- hexagonal Hf5Ge3 (P63/mcm): PBEsol enthalpy of formation -0.75 eV/atom
- orthorhombic GdNpTe4 (Imm2): r2SCAN enthalpy of formation -1.32 eV/atom
- tetragonal ordered CuIn0.5Al0.5S2 (I-42m): r2SCAN enthalpy of formation -0.81 eV/atom
- BaPdS2 (Cmcm): r²SCAN+rVV10 enthalpy of formation -1.44 eV/atom
- rocksalt CaO (Fm-3m): r²SCAN+U+rVV10 enthalpy of formation -3.31 eV/atom [observed: formation enthalpy = -634.3 kJ/mol (rock-salt, 298 K)]
- bcc Mo, spin polarisation off: r2SCAN enthalpy of formation 0.00 eV/atom
- rhombohedral Hf2PSe2 (R-3m): r2SCAN enthalpy of formation -1.50 eV/atom
- tetragonal TiPt2Cu (I4/mmm): r2SCAN enthalpy of formation -0.82 eV/atom
- monoclinic BaMo3O10 (P21/c): r²SCANh enthalpy of formation -2.33 eV/atom
- monoclinic HfTeSe4 (P2/m): HSE06+D3 enthalpy of formation -0.74 eV/atom
- orthorhombic ScOsB2 (Pnma): r2SCAN enthalpy of formation -0.74 eV/atom
- Cd3Ru2O9 (P-1): r2SCAN enthalpy of formation -1.00 eV/atom
- tetragonal CaMnC (P4/nmm): r2SCAN enthalpy of formation -0.10 eV/atom
- tetragonal ThAsSe (P4/nmm): PBEsol enthalpy of formation -1.46 eV/atom
- orthorhombic BaYInO4 (Pca21): HSE06 enthalpy of formation -2.59 eV/atom
- SnP2Se6 (R3): optB86b-vdW enthalpy of formation -0.14 eV/atom
- tetragonal YPt2Zn4 (P42/mnm): r2SCAN enthalpy of formation -0.72 eV/atom
- KNi2In9 (P6/mmm): PBEsol enthalpy of formation -0.15 eV/atom
- trigonal Li3YSb2 (P-3m1): r2SCAN enthalpy of formation -0.98 eV/atom
- LuScO2 (R-3m): r2SCAN enthalpy of formation -3.14 eV/atom
- monoclinic InTe5 (Cm): r²SCAN+rVV10 enthalpy of formation -0.08 eV/atom
- monoclinic Lu3AlO6 (P21/m): r²SCAN+rVV10 enthalpy of formation -3.72 eV/atom
- monoclinic K2Zn3S4 (P2/c): r2SCAN enthalpy of formation -1.15 eV/atom
- tetragonal La2Y2O (P4/mmm): r2SCAN enthalpy of formation -1.23 eV/atom